Calculated properties

Formula & Symmetry & Case & Theory & Remark & a-axis length [angstrom] & Unit-cell parameter c [angstrom] & Density [g/cm³] & Mean nearest-neighbour (NN) spacing [angstrom] & Shortest bond length from K to its first coordination sphere [angstrom] & Distance from potassium to the furthest atom in its first coordination sphere [angstrom] \\
\hline
KCo2Zn9 & P6/mmm & at 3 GPa & r2SCAN & doubtful: the cell's symmetry or starting geometry may have kept it from a lower structure & 7.912 & 3.624 & 6.299 & 2.467 & 3.422 & 3.956 \\